Calculated properties

Within LAK on r2SCAN geometries, an In atom (bonded to 6 O; to 5 O without the defect; 3.97 Å from the defect) at interstitial H (charge -1; as a hydroxyl; nearest metals Ga at 2.5 Å, In at 2.8 Å, Zn at 2.8 Å, Zn at 3.2 Å and Ga at 3.3 Å) in amorphous multicomponent oxide with In, Ga and Zn cations in a mole ratio of 3:1:2 (remark: such values missed their lab check, which had only other elements; a learned potential made the glass; it may ionize in a larger cell; metals trap two of the electrons, and in HSE06 such forms are almost never as stable as charge +1; the sign means little, as η is near 1) is found to have a ¹¹⁵In C_Q of 284 MHz.
An In atom (bonded to 6 O; 3.91 Å from the defect) at interstitial H (charge +1; as a hydroxyl; nearest metals Zn at 2.6 Å, Zn at 2.6 Å, In at 2.6 Å, Zn at 2.8 Å and Zn at 2.8 Å) in amorphous multicomponent oxide with In, Ga and Zn cations in a mole ratio of 5:1:6 was studied in r2SCAN (remark: such values missed their lab check, which had only other elements; a learned potential made the glass; includes a lasting rearrangement of the glass), where its ¹¹⁵In C_Q equals -213 MHz and its ηQ equals 0.38.
An In atom (bonded to 6 O; 2.71 Å from the defect) at interstitial H (charge -1; as a hydroxyl; nearest metals Ga at 2.2 Å, Zn at 2.4 Å, In at 2.7 Å, Ga at 2.8 Å and Zn at 2.9 Å) in amorphous InGaZnO₄ with a low mass density of 5.53 g cm⁻³ was studied in LAK on r2SCAN geometries (remark: such values missed their lab check, which had only other elements; a learned potential made the glass; metals trap two of the electrons, and in HSE06 such forms are almost never as stable as charge +1; includes a lasting rearrangement of the glass), where its ¹¹⁵In C_Q equals -202 MHz.
An In atom (with a share of the trapped electrons; neighbours O at 2.16, 2.19, 2.22, 2.25 and 2.43 Å; nearest metal In at 3.01 Å; 2.09 Å from the defect) at an O vacancy (charge 0; the missing O was bonded to 3 In; nearest metals In at 1.4 Å, In at 2.1 Å, In at 2.2 Å, In at 3.2 Å and In at 3.6 Å) in amorphous multicomponent oxide with In, Ga and Zn cations in a mole ratio of 10:1:1 was studied in HSE06 on r2SCAN geometries (remark: such values missed their lab check, which had only other elements; a learned potential made the glass), where its ¹¹⁵In C_Q equals 153 MHz and its ηQ equals 0.85.